Computed values

Li$_{3}$Be$_{2}$Al$_{2}$F$_{13}$ (space group P312, trigonal) by r²SCAN → total magnetic moment per atom 0.00 Bohr magnetons per atom